We ran ωB97X-D3(BJ) on gaseous Y(OEt)3⁺ (doublet, cation of: triethoxoyttrium) and found that its shortest Y-O distance (center to ligand) is 1.965 Å, its longest Y-O distance (center to ligand) is 2.332 Å, its smallest O-Y-O angle is 103 degrees and its largest O-Y-O angle is 116 degrees.